Simulation summary

crystal & space group & theory & calculated band-gap energy [eV] & expt. \\
\hline
Ca4NH5 & R-3m & HSE06 & 1.7 & - \\
half-Heusler ScPtSb & F-43m & HSE06 & 1.0 & - \\
MgSiO3 & P-1 & HSE06 & 6.2 & MgSiO3 (enstatite, Pbca): band gap 8.8 eV (300 K, normal-incidence specular reflectance) \\
Sr3Pd4As4 & Immm & r²SCAN+rVV10 & 0.0 & - \\